Calculated properties

1. Si36N22C28H54 model of a-SiCN:H at 39 at% H, reaction Si-N + HBr → Si-Br + H-N of one molecule with one Si-N bond, at one 1.77 Å bond picked as typical, with the attacked Si bonded to 1 N and 3 C, and the leaving N to 3 Si at angles of 113° and 119° to the bond: rev-vdW-DF2 on r2SCAN+rVV10 geometries (remark: the same calculation in r2SCAN+rVV10 missed its lab check on reaction energies; the glass is a bond-switching model) reaction energy (from the free gas and the empty glass, negative if favourable) 0.72 eV